Simulation summary

At the DFT-HSE06 level, interstitial O near the interface of amorphous HfO2 on amorphous InGaZn4O7 (3.3 Å into the amorphous InGaZn4O7 from interface 1, bonded to 1 O + 2 Zn at charge 0, bonded to 1 Hf + 3 Zn at charge -2) (remark: one site in one model; includes a wider rearrangement of the stack; the defect moves or rebonds away from this site; not converged with the cell's size; its depth differs with its charge; this method missed its lab check) shows a defect level (0/-2) above E_V of a-InGaZn4O7 of 1.47 eV, an energy from the 0/-2 transition level up to the amorphous InGaZn4O7 CBM of 1.00 eV, a defect level (0/-2) above E_V of a-HfO2 of 1.17 eV and an energy from the 0/-2 transition level up to the amorphous HfO2 CBM of 4.39 eV.

At the DFT-HSE06 level, defect complex V_O + 2 H near the heterointerface of an amorphous Al2O3 film on amorphous InGaZn4O7 (0.4 Å into the a-Al2O3 from interface 2) (remark: one site in one model; one charge is only metastable; includes a wider rearrangement of the stack; this method missed its lab check) shows a defect level (+2/+1) above E_V of a-InGaZn4O7 of 4.43 eV and a defect level (+2/0) above E_V of a-InGaZn4O7 of 2.99 eV.